With r2SCAN, we obtain for Pd5Ag2Te [I4mm] (-1.2% uniaxial strain along [001]) a density of electronic states g(E) within roughly 0.2 eV on either side of the Fermi level of 0.393 states/eV per atom, a strain-induced change in total energy of 0.524 meV per atom and a σ (uniaxial, tension positive) of -0.915 GPa.